{"formula": "niobium molybdenum sulfide (NbMoS4)", "sg": "R3m", "xc": "r2SCAN, from the optical spectrum", "plasma energy of the free electrons [eV]": 2.30}
{"formula": "scandium bismuth selenide (Sc4Bi3Se)", "sg": "R-3m", "xc": "r2SCAN, from the optical spectrum", "plasma energy of the free electrons [eV]": 2.66}
{"formula": "Ca2Ho3Se6", "sg": "C2/m", "xc": "r2SCAN+rVV10, from the optical spectrum", "plasma energy of the free electrons [eV]": 2.92}
{"formula": "scandium rhodium silicide (Sc3RhSi3)", "sg": "Pnma", "case": "wavelength: 555, thickness: 200", "xc": "PBEsol, from the optical spectrum", "plasma energy of the free electrons [eV]": 1.74}
{"formula": "intermetallic SrNiSn2", "sg": "Cmcm", "xc": "r2SCAN+rVV10, from the optical spectrum", "plasma energy of the free electrons [eV]": 4.43}
{"formula": "yttrium cobalt silicide (YCo9Si4)", "sg": "I4/mcm", "xc": "r2SCAN, from the optical spectrum", "plasma energy of the free electrons [eV]": 2.45}
{"formula": "B19 WIr", "sg": "Pmma", "xc": "r2SCAN, from the optical spectrum", "plasma energy of the free electrons [eV]": 6.69}
{"formula": "hafnium niobium carbide (Hf5NbC6)", "sg": "C2/m", "xc": "r2SCAN, from the optical spectrum", "plasma energy of the free electrons [eV]": 4.60}
{"formula": "L12 Fe3Ga", "xc": "r2SCAN, from the optical spectrum", "plasma energy of the free electrons [eV]": 3.69}
{"formula": "Sc3Ni4Si4", "sg": "Immm", "xc": "r2SCAN+rVV10, from the optical spectrum", "plasma energy of the free electrons [eV]": 2.82}
{"formula": "hafnium tantalum nitride (HfTa2N)", "sg": "P4/nmm", "xc": "r2SCAN, from the optical spectrum", "plasma energy of the free electrons [eV]": 4.76}
{"formula": "L12 Ni3Pt", "xc": "r2SCAN, from the optical spectrum", "plasma energy of the free electrons [eV]": 7.00}
{"formula": "intermetallic ZrBi", "sg": "Cmcm", "xc": "r2SCAN, from the optical spectrum", "plasma energy of the free electrons [eV]": 2.24}
{"formula": "scandium telluride (ScTe)", "sg": "P6_3/mmc", "xc": "r2SCAN+rVV10, from the optical spectrum", "plasma energy of the free electrons [eV]": 2.33}
{"formula": "intermetallic Sr2SnBi2", "sg": "P4/mbm", "xc": "r2SCAN+rVV10, from the optical spectrum", "plasma energy of the free electrons [eV]": 3.96}
{"formula": "calcium silver germanide (Ca3Ag2Ge)", "sg": "P-3m1", "xc": "r2SCAN, from the optical spectrum", "plasma energy of the free electrons [eV]": 3.32}
{"formula": "LaGeBi", "sg": "Cmcm", "case": "wavelength: 633, thickness: 10", "xc": "r2SCAN, from the optical spectrum", "plasma energy of the free electrons [eV]": 4.88}
{"formula": "lanthanum yttrium oxide (La2Y2O)", "sg": "P4/mmm", "xc": "r2SCAN, from the optical spectrum", "plasma energy of the free electrons [eV]": 3.81}
{"formula": "ZrCu2Al5", "sg": "I4/mmm", "xc": "r2SCAN, from the optical spectrum", "plasma energy of the free electrons [eV]": 5.17}
{"formula": "titanium oxide (Ti4O5)", "sg": "I4/m", "case": "wavelength: 633, thickness: 10", "xc": "r2SCAN, from the optical spectrum", "plasma energy of the free electrons [eV]": 4.62}
{"formula": "barium palladium germanide (BaPdGe2)", "sg": "Pmmn", "xc": "r2SCAN, from the optical spectrum", "plasma energy of the free electrons [eV]": 3.95}
{"formula": "calcium lanthanum antimonide (CaLa2Sb2)", "sg": "P4/mbm", "xc": "r2SCAN+rVV10, from the optical spectrum", "plasma energy of the free electrons [eV]": 1.52}
{"formula": "strontium zirconium telluride (SrZr4Te8)", "sg": "C2/m", "case": "wavelength: 555, thickness: 200", "xc": "PBEsol, from the optical spectrum", "plasma energy of the free electrons [eV]": 2.76}
{"formula": "lacunar spinel GaNb4Se8", "xc": "r2SCAN, from the optical spectrum", "plasma energy of the free electrons [eV]": 0.95}
{"formula": "intermetallic Na3Cd11", "sg": "Immm", "case": "wavelength: 950, thickness: 10", "xc": "r2SCAN+rVV10, from the optical spectrum", "plasma energy of the free electrons [eV]": 5.27}
{"formula": "Ti5Au2C3", "sg": "R-3m", "xc": "r2SCAN, from the optical spectrum", "plasma energy of the free electrons [eV]": 3.09}
{"formula": "intermetallic Ta5W2", "sg": "I4/mmm", "xc": "r2SCAN, from the optical spectrum", "plasma energy of the free electrons [eV]": 7.24}
{"formula": "intermetallic Fe4Ni", "sg": "R-3m", "xc": "r2SCAN, from the optical spectrum", "plasma energy of the free electrons [eV]": 6.80}
{"formula": "La3Cu2Ge4", "sg": "P-62m", "xc": "r2SCAN, from the optical spectrum", "plasma energy of the free electrons [eV]": 2.43}
{"formula": "TmCuAl", "sg": "P-62m", "xc": "r2SCAN, from the optical spectrum", "plasma energy of the free electrons [eV]": 4.19}
{"formula": "zirconium manganese antimonide (Zr5MnSb2)", "sg": "I4/mcm", "xc": "r2SCAN, from the optical spectrum", "plasma energy of the free electrons [eV]": 2.23}
{"formula": "intermetallic V3Rh5", "sg": "Amm2", "xc": "r2SCAN, from the optical spectrum", "plasma energy of the free electrons [eV]": 3.51}